Calculated properties

AlN (space group P63mc), As on N's site at the threading edge (a-type) dislocation, Burgers vector 1/3⟨11-20⟩, line along [0001], glide plane (1-100), core structure: 4 ring, one defect per 10.0 Å of line
functional: HSE06 on r2SCAN geometries
remark: the same calculation in r2SCAN missed its lab check in Si; the clean core has a lower form, which was corrected for; the core shifts or is rebuilt, so it depends on the defects' spacing
dislocation binding energy for a Fermi level 0.5 eV above the valence band maximum, positive if attractive: 6.74 eV
dislocation binding energy for a Fermi level 3.72 eV above the valence band maximum, positive if attractive: 4.54 eV

InP (space group F-43m), Ge on In's site at the P core of the 30° Shockley partial, Burgers vector 1/6⟨112⟩, line along ⟨110⟩, glide plane (111), core structure: glide set, with its core atoms paired along the line, one defect per 16.7 Å of line
functional: dielectric-dependent r2SCAN hybrid on r2SCAN geometries
remark: the same calculation in r2SCAN missed its lab check in Si; includes the potential of a charged line, which depends on the cell
defect–dislocation binding energy for q = +1, positive for attraction: 0.18 eV

BAs (space group F-43m, no. 216), Fe_B substitutional defect at a 30° Shockley partial with B core, Burgers vector 1/6⟨112⟩, line along ⟨110⟩, glide plane (111), core structure: glide set, with its core atoms paired along the line, one defect per 13.5 Å of line
functional: HSE06 on r2SCAN geometries
remark: the same calculation in r2SCAN missed its lab check in Si
defect–dislocation binding energy at midgap E_F, q = 0 at the core and q = -1 in the bulk, positive for attraction: 0.98 eV
defect–dislocation binding energy for q = +1, positive for attraction: 1.76 eV
defect–dislocation binding energy for q = 0, positive for attraction: 1.33 eV
defect–dislocation binding energy for q = -1, positive for attraction: 0.68 eV

Si (space group Fd-3m, no. 227), Si-site As impurity at the 90-degree Shockley partial dislocation, Burgers vector 1/6⟨112⟩, line along ⟨110⟩, glide plane (111), core structure: glide set, with the single-period reconstruction, one defect per 15.4 Å of line
functional: HSE06 on r2SCAN geometries
remark: the same calculation in r2SCAN missed its lab check
defect–dislocation binding energy for q = +1, positive for attraction: 0.15 eV

gallium phosphide GaP (space group F-43m, no. 216), Ni_i at the 90° P-core Shockley partial, Burgers vector 1/6⟨112⟩, line along ⟨110⟩, glide plane (111), core structure: glide set, with the double-period reconstruction, one defect per 15.4 Å of line
functional: r2SCAN meta-GGA
remark: this method missed its lab check in Si; includes the potential of a charged line, which depends on the cell
defect–dislocation binding energy at midgap E_F, q = -2 at the core and q = 0 in the bulk, positive for attraction: 1.45 eV

Ge (space group Fd-3m, no. 227), Se_Ge at the perfect screw dislocation, Burgers vector 1/2⟨110⟩, line along ⟨110⟩, core structure: glide set, reconstructed with a double period, one defect per 16.1 Å of line
functional: r2SCAN meta-GGA
remark: this method missed its lab check in Si; the clean core has a lower form, which was corrected for; the clean dislocation would itself be charged
E_b to the dislocation, attraction positive, E_F − E_VBM = 48% of E_g, q = 0 at the core and +1 in the bulk: 1.32 eV

zinc oxide ZnO (space group P63mc, no. 186), V_O at an (a+c)-type threading dislocation, b = 1/3⟨11-23⟩, line direction [0001], slip plane (1-100), lowest-energy core found, one defect every 10.4 Å along the line
functional: HSE06 on r2SCAN geometries
remark: the same calculation in r2SCAN missed its lab check in Si; may not be converged with the cell's size
dislocation binding energy for a Fermi level 0.14 eV above the valence band maximum, positive if attractive: 2.02 eV
dislocation binding energy for a Fermi level 2.45 eV above the valence band maximum, positive if attractive: 0.90 eV

GaAs (space group F-43m), As on Ga's site at the As core of the Lomer edge dislocation, Burgers vector 1/2⟨110⟩, line along ⟨110⟩, glide plane (001), core structure: 5/7 ring, one defect per 16.0 Å of line
functional: HSE06 on r2SCAN geometries
remark: the same calculation in r2SCAN missed its lab check in Si; the crystal between the cell's cores is strongly sheared
defect–dislocation binding energy for q = 0, positive for attraction: 1.05 eV

Ag (space group Fm-3m), Sn on Ag's site at the 1/2⟨110⟩ edge dislocation, Burgers vector 1/2⟨110⟩, line along ⟨112⟩, glide plane (111), one defect per 9.9 Å of line
functional: RPBE on PBEsol geometries
remark: the same calculation in r2SCAN missed its lab check
dislocation binding energy E_b (E_b > 0 means attraction): 0.14 eV

Al (space group Fm-3m, no. 225), Al_i at the pure edge dislocation, b = (1/2)⟨110⟩,, b = 1/2⟨110⟩, ξ ∥ ⟨112⟩, (111) glide plane, defect repeated periodically every 9.8 Å along the line
functional: RPBE on PBEsol geometries
remark: the same calculation in r2SCAN missed its lab check; may not be converged with the cell's size
dislocation binding energy E_b (E_b > 0 means attraction): 2.08 eV

SiC (space group F-43m, no. 216), Si_i at the Si-core Lomer edge dislocation, Burgers vector 1/2⟨110⟩, line along ⟨110⟩, glide plane (001), core structure: 5/7 ring, one defect per 12.3 Å of line
functional: dielectric-dependent r2SCAN hybrid on r2SCAN geometries
remark: the same calculation in r2SCAN missed its lab check in Si; an electronic state is unsure; the crystal between the cell's cores is strongly sheared
defect–dislocation binding energy at midgap E_F, q = +1 at the core and q = +3 in the bulk, positive for attraction: 6.31 eV

Pt (space group Fm-3m, no. 225), Cu solute substituting for Pt at the 60° dislocation with Burgers vector 1/2⟨110⟩, b = 1/2⟨110⟩, ξ ∥ ⟨110⟩, (111) glide plane, defect repeated periodically every 8.3 Å along the line
functional: r2SCAN on PBEsol geometries
remark: this method missed its lab check in other metals
dislocation binding energy E_b (E_b > 0 means attraction): 0.01 eV

W (space group Im-3m), V on W's site at the 1/2⟨111⟩ screw dislocation, Burgers vector 1/2⟨111⟩, line along ⟨111⟩, one defect per 8.2 Å of line
functional: RPBE on PBEsol geometries
remark: the same calculation in r2SCAN missed its lab check
dislocation binding energy E_b (E_b > 0 means attraction): 0.04 eV